| Crystal | Symmetry | System | Theory | Remark | Highest zone-center phonon [cm⁻¹] |
|---|---|---|---|---|---|
| Ti$_{3}$Ir$_{2}$AuGa$_{2}$Al | No. 38 | - | SevenNet-0 (machine-learned potential) | without LO-TO splitting | 304 |
| NiZnAs | No. 216 | - | DFT-LDA | without LO-TO splitting | 232 |
| CaAsN | No. 11 | - | HSE06 hybrid DFT | without LO-TO splitting | 772 |
| Cu2ZrP2 | P-3m1 | - | SOGGA11 | without LO-TO splitting | 328 |
| MgYAu2Hg2 | P-3m1 | on the lattice of MgYAu2Zn2 | DFT (PBEsol) | without LO-TO splitting | 254 |
| FeCuN | No. 129 | - | DFT (PBEsol) | without LO-TO splitting | 501 |
| LiVPtZn | F-43m | - | DFT (PBEsol) | without LO-TO splitting | 435 |
| K$_{3}$GeSe$_{3}$ | No. 12 | -3.6% biaxial strain in the (010) plane | DFT (PBEsol) | without LO-TO splitting | 301 |
| Cu$_{2}$CdGeSe$_{3}$Te | No. 8 | -0.5% uniaxial strain along [010] | MACE-MPA-0 (machine-learned potential) | without LO-TO splitting | 225 |
| Sr$_{2}$MgAl | No. 99 | - | DFT (PBEsol) | without LO-TO splitting | 203 |
| BaSnAs | No. 11 | - | SevenNet-0 (machine-learned potential) | without LO-TO splitting | 174 |
| Ca$_{2}$Au$_{2}$CoNiP$_{4}$ | No. 21 | - | PET-OMat-S (machine-learned potential) | without LO-TO splitting | 381 |
| L12 CrPd3 | Pm-3m | - | PET-OMat-S (machine-learned potential) | not the ground state; without LO-TO splitting | 215 |
| Pd$_{3}$Au | No. 139 | - | PET-OMat-S (machine-learned potential) | without LO-TO splitting | 193 |
| ordered Sn$_{0.6}$Ge$_{0.4}$ | No. 44 | at 1 GPa | PET-OMat-S (machine-learned potential) | without LO-TO splitting | 225 |
| Nb$_{2}$Ni$_{3}$Co | No. 166 | at 7.5 GPa | HSE06 hybrid DFT | without LO-TO splitting | 421 |